{"compound": "AuYSSe", "space_group": "Cmm2", "method": "PBEsol", "remark": "doubtful: the gap is so narrow that the bands may be inverted", "directional harmonic mean hole mass ⟨1/mh*⟩⁻¹ [mₑ]": 0.519}
{"compound": "Te2Se", "space_group": "R3m", "system": "at 1 GPa", "method": "rev-vdW-DF2", "softest optical mode frequency at q = 0 (negative if unstable) [cm⁻¹]": 92.46, "directionally averaged lattice thermal conductivity κL at room temperature [W m-1 K-1]": 3.108, "lattice thermal conductivity perpendicular to the c axis at room temperature [W m-1 K-1]": 3.964, "lattice thermal conductivity κL along c at room temperature [W m-1 K-1]": 1.395, "lattice thermal conductivity (κxx + κyy + κzz)/3 at room temperature with one isotope per element [W m-1 K-1]": 3.146}